Calculated properties

crystal & symmetry & case & functional & remark & result \\
\hline
O vacancy close to the In₀.₅Ga₀.₅As(110)/Al₂O₃ interface & - & 0.3 Å into the amorphous Al2O3 from interface 1, the upper (110) face of In0.5Ga0.5As against Al2O3, total charge +2, reaction: H in the O vacancy + H on a nearby anion → the vacancy + H2 & r²SCAN & one path at one site in one model; an end point may not be fully relaxed; more than one step, with one saddle converged; the path dips below its start; only H's modes are counted, with one too many at the saddle; not checked against measurements & zero-point correction to the forward barrier (with hydrogen) -0.111 eV; zero-point correction to the forward barrier (with deuterium) -0.079 eV; zero-point correction to the reverse barrier (with hydrogen) -0.051 eV; zero-point correction to the reverse barrier (with deuterium) -0.036 eV; zero-point correction to the reaction energy (with hydrogen) -0.060 eV; zero-point correction to the reaction energy (with deuterium) -0.043 eV \\
α-Al2O3 & R-3c & N on O's site next to Zn on Al's site, charge +1, spin 1/2, about C1 symmetry & HSE & this charge is never the stable one & net spin on all the Al atoms 0.02 electrons; net spin on all the N atoms 0.72 electrons; net spin on all the O atoms 0.25 electrons; net spin on all the Zn atoms 0.02 electrons \\
Cl at an interstitial site in amorphous In-Ga-Zn oxide (In:Ga:Zn = 5:1:6 at. ratio) & - & mean across sites, EF at CBM, reservoir ½Cl₂ & DD-PBE0 & a learned potential made the glass; not checked against measurements & formation energy (charge -1) -0.89 eV \\
the reaction Co(CO)3(NO)* → Co(CO)3* + NO* on Si-terminated CoSi2(111) precovered with 2.7 N(CH3)2 per nm² & - & 1.12 nm² cell & rev-vdW-DF2 & this method missed its lab check on clean surfaces' barriers; the clean surface's value is doubtful; DFT didn't follow the whole path & energy of the transition state less that on the clean surface, both relative to the gas -0.38 eV \\
AlN & - & pair made of germanium substituting for aluminum and hydrogen in an interstitial position, charge +1, spin 1/2, about Cs symmetry, nucleus: N with 4 Al at 1.88 to 1.90 Å, 2.29 Å from the atom with the most spin, mean of 2 alike & HSE & this charge is never the stable one & net p spin on the atom (in its PAW sphere) 0.044 electrons \\
beta-Ga₂O₃ & - & pair made of nitrogen substituting for oxygen and zinc substituting for gallium, charge +3, spin 1/2, on the Ga site with 4 O at a mean 1.84 Å and the O site with 3 Ga at a mean 1.91 Å, about Cs symmetry, nucleus: O with 3 Ga at 1.78 to 1.99 Å, 4.22 Å from the atom with the most spin, mean of 2 alike & PBEsol on HSE06 geometries & - & isotropic ¹⁷O hyperfine coupling a -3.07 MHz; axial ¹⁷O hyperfine coupling b (A∥ = a + 2b) -1.37 MHz; quadrupole coupling eQVzz/h of ¹⁷O 6.73 MHz; net spin on the atom (in its Voronoi cell) 0.008 electrons \\
(CH₃)₃CNH₂* → CH₃C(CH₂)(CH₃)NH₂* + H* on Ru(0001) precovered with 2.9 CH₂CHCH₂/nm² & - & supercell area of 1.02 nm² & harmonic transition-state theory on rev-vdW-DF2 & this method missed its lab check on clean surfaces' barriers; any barrier to entering the layer is left out; may be too fast, as any rise to the separated fragments isn't counted & log10 of the reaction probability per collision from the gas (300 °C, if the layer doesn't block it) -2.0 \\
In-Ga-Zn oxide (amorphous, 2:1:3 metal atomic ratio) & - & metal atom (of those within 4 Å) whose 1s level changes most at an O vacancy (charge +2) & HSE06 on r²SCAN geometries & such values missed their lab check, which had only other elements; a learned potential made the glass; some sites include a lasting rearrangement of the glass & size of the quadrupole coupling C_Q of ¹¹⁵In (mean over 13 sites where that is In) 331 MHz; size of the quadrupole coupling C_Q of ¹¹⁵In (lowest of 13 sites where that is In) 126 MHz; size of the quadrupole coupling C_Q of ¹¹⁵In (highest of 13 sites where that is In) 678 MHz; scatter (1σ) of the size of the quadrupole coupling C_Q of ¹¹⁵In (over 13 sites where that is In) 147 MHz; size of the quadrupole coupling C_Q of ¹¹⁵In (mean over the 3 sites where it's bonded to 4 O) 358 MHz; size of the quadrupole coupling C_Q of ¹¹⁵In (mean over the 8 sites where it's bonded to 5 O) 303 MHz \\